DFT results

r²SCAN predicts that Ag substituting for Mg in Mg2Zn3O5 (Imm2) (1 in 6) has a net spin moment of the cell of 1 μB and a largest spin moment on one atom of 0.312 μB.
GGA-PBEsol gives a neutral titanium vacancy in CuCoTiO4 (Imma, No. 74) (calculated in a cell of 28 atoms) a net spin moment of the cell of 4 μB and a largest spin moment on one atom of 0.398 μB.
rev-vdW-DF2 gives a tin-for-chromium substitution (site 1 of 2) in GeCr2SiTe6 (R3, No. 146) (substitution level 1/6) a net spin moment of the cell of 14.09 μB and a largest spin moment on one atom of 3.034 μB.
r²SCAN predicts that Si substituting for N (next to 2 In and 4 Sc) in YSc2In2N5 (Immm) (4% Si) has a net spin moment of the cell of 1 μB and a largest spin moment on one atom of 0.239 μB.
PBE+D3(BJ) predicts that a neutral Cd-on-Te antisite in CdZnSeTe (P3m1) (36-atom cell) (remark: doubtful) has a net spin moment of the cell of 0.000 μB.
LDA+U gives a copper-for-manganese substitution in cubic potassium manganese fluoride (x_Cu = 25%) (remark: not the ground state) a net spin moment of the cell of 14 μB and a largest spin moment on one atom of 4.564 μB.
GGA-PBEsol gives a neutral N vacancy in Hf3N4 (I-43d) (28-atom cell) (remark: doubtful) a net spin moment of the cell of 0.398 μB and a largest spin moment on one atom of 0.016 μB.
LDA predicts that a mercury-for-antimony substitution in SbVS4 (P-6m2, No. 187) (substitution level 1/4) (remark: doubtful) has a net spin moment of the cell of 0.180 μB.
PBE+D3 gives a cadmium-for-indium substitution (next to 1 In and 3 S) in In3GaSe3S (P3m1, No. 156) (x_Cd = 8.33%) (remark: doubtful) a net spin moment of the cell of 0.001 μB and a largest spin moment on one atom of 0.000 μB.
r²SCAN+rVV10 predicts that neutral interstitial copper in K2NiO2 (I4/mmm, No. 139) (25-atom supercell at -1% (001) epitaxial strain) has a net spin moment of the cell of 9 μB and a largest spin moment on one atom of 1.294 μB.
GGA-PBEsol predicts that a neutral cadmium vacancy in spinel cadmium chromium selenide (calculated in a cell of 28 atoms) has a net spin moment of the cell of 22 μB and a largest spin moment on one atom of 2.774 μB.
GGA-PBE predicts that a neutral indium vacancy (next to 4 P) in In2NP (R3m, No. 160) (calculated in a cell of 32 atoms) (remark: doubtful) has a net spin moment of the cell of 0.481 μB and a largest spin moment on one atom of 0.086 μB.